- hexagonal lanthana in P-3m1, no. 164, Cu atom occupying a La lattice site, charge -1, spin 1/2, about Cs symmetry, nucleus: La with 7 O at 2.34 to 2.94 Å, 5.01 Å from the atom with the most spin: PBEsol on HSE06 geometries (remark: hardly checked against measurements for such a metal; the isotropic part lacks core polarization) ¹³⁹La isotropic hyperfine coupling constant 10.6 MHz, anisotropic ¹³⁹La hyperfine coupling constant b (A∥ = a + 2b) 3.60 MHz